Simulation summary

compound; symmetry; case; method; result
monoclinic CoFeNi2; Cm, monoclinic; under biaxial strain of +2% in the (001) plane; MEAM (force field); volume 11 Å³/atom
monoclinic RhRu5; C2/m, monoclinic; -; r²SCAN; density of states within about 0.2 eV of the Fermi level 1.022 states/eV per atom